crystal & system & method & remark & electron energy at the peak of the ionization cross section [eV] \\
\hline
gaseous SiF2(OSiH3) & name: difluoro(siloxo)silicon & binary-encounter-Bethe (BEB) theory on G0W0 levels//ωB97X-D3(BJ) & not checked against measurements & 88 \\
gaseous Si(OMe)3(OCH2CF3) & name: trimethoxy(2,2,2-trifluoroethoxy)silane & binary-encounter-Bethe (BEB) theory on G0W0 levels//ωB97X-D3(BJ) & not checked against measurements & 92 \\
gaseous BH2(SiH3) & name: (silyl)borane & binary-encounter-Bethe (BEB) theory on G0W0 levels//ωB97X-D3(BJ) & not checked against measurements & 60 \\
gaseous GaH2F & name: fluorodihydridogallium & binary-encounter-Bethe (BEB) theory on G0W0 levels//ωB97X-D3(BJ) & not checked against measurements & 97 \\
gaseous PCl2(NEtMe) & name: dichloro(ethylmethylamino)phosphine & binary-encounter-Bethe (BEB) theory on G0W0 levels//ωB97X-D3(BJ) & not checked against measurements & 70 \\
gaseous GeOI2 & name: diiodooxogermanium & binary-encounter-Bethe (BEB) theory on G0W0 levels//ωB97X-D3(BJ) & not checked against measurements & 62 \\
gaseous InEt & name: ethylindium & binary-encounter-Bethe (BEB) theory on G0W0 levels//ωB97X-D3(BJ) & not checked against measurements & 68 \\
gaseous BMe2(tBu) & name: (tert-butyl)dimethylborane & binary-encounter-Bethe (BEB) theory on Hartree-Fock orbitals with an ωB97M-V threshold & not checked against measurements & 74 \\
gaseous SnH3Me & name: trihydrido(methyl)tin & binary-encounter-Bethe (BEB) theory on G0W0 levels//ωB97X-D3(BJ) & not checked against measurements & 60 \\
gaseous SiF2(SMe) & name: difluoro(methanethiolato)silicon & binary-encounter-Bethe (BEB) theory on G0W0 levels//ωB97X-D3(BJ) & not checked against measurements & 80 \\
gaseous SiMe4 & name: tetramethylsilane & binary-encounter-Bethe (BEB) theory on G0W0 levels//ωB97X-D3(BJ) & not checked against measurements & 69 \\
gaseous COS & name: carbonyl sulfide & binary-encounter-Bethe (BEB) theory on G0W0 levels//ωB97X-D3(BJ) & not checked against measurements & 78 \\
gaseous Se(NH2)(NEt2) & name: amido(diethylamido)selenium & binary-encounter-Bethe (BEB) theory on G0W0 levels//ωB97X-D3(BJ) & not checked against measurements & 70 \\
gaseous SbF2 & name: antimony difluoride & binary-encounter-Bethe (BEB) theory on G0W0 levels//ωB97X-D3(BJ) & not checked against measurements & 88 \\
gaseous GaF3(NHMe2) & name: (dimethylamine)trifluorogallium & binary-encounter-Bethe (BEB) theory on G0W0 levels//ωB97X-D3(BJ) & not checked against measurements & 98 \\